First-principles data

crystal  symmetry  method  result
PbSnTeSe  R3m  r²SCAN+rVV10  density 7.29 g/cm³; energy above competing phases 26 meV/atom; cohesive energy 3.40 eV/atom
CaY2Pd3Al3  Amm2  r²SCAN+rVV10  density 5.77 g/cm³; energy above competing phases 36 meV/atom; cohesive energy 4.76 eV/atom; states at Fermi level 0.58 per eV per atom
HoAu$_3$Al$_7$  R-3c, No. 167  r²SCAN+rVV10  density 8.10 g/cm³; energy above competing phases -12 meV/atom; states at Fermi level 0.18 per eV per atom
Ag3SnTe3  R-3  r²SCAN  density 5.90 g/cm³; energy above competing phases 80 meV/atom; cohesive energy 2.74 eV/atom
Co3Pt5  Cmmm  r²SCAN  density 17.07 g/cm³; energy above competing phases 18 meV/atom; cohesive energy 5.46 eV/atom; states at Fermi level 0.62 per eV per atom
In$_4$Se$_3$S  R3m, No. 160  r²SCAN+rVV10  density 5.27 g/cm³; energy above competing phases 5 meV/atom; cohesive energy 3.38 eV/atom
HfFe$_6$Ge$_6$  P6/mmm, No. 191  r²SCAN  density 8.78 g/cm³; energy above competing phases -7 meV/atom; cohesive energy 4.61 eV/atom; states at Fermi level 0.22 per eV per atom
CdBe$_4$Te$_5$  I-4, No. 82  r²SCAN+rVV10  density 5.34 g/cm³; energy above competing phases 23 meV/atom; cohesive energy 3.39 eV/atom